First-principles data

V4Cu3YO12 [C2/m, No. 12] was studied in r2SCAN+U, where its reflectance (450 nm) equals 22 %, its reflectance (550 nm) equals 22 %, its reflectance (633 nm) equals 21 % and its reflectance (650 nm) equals 22 %.